Simulation summary

## a single Al adatom at a B step (with a triangular microfacet) of Pd(111)
GGA-PBEsol results
remark: the adatom is metastable, as it's lower once it enters or rearranges the surface; the program warned about an electronic state
nearest-neighbour distance to Pd at the foot of the step: 2.37 Å
QTAIM charge at the foot of the step: 1.50 e
Hirshfeld spin moment, absolute value, at the step's foot: 0.00 μB